First-principles data

LDA run on InGaAs2 in Cm finished: formation energy = -0.3 eV/atom
PBE run on K2NiF4-type Ba2RuO4 in I4/mmm (remark: doubtful: it includes the strain energy of another functional's geometry) finished: formation energy = -2.0 eV/atom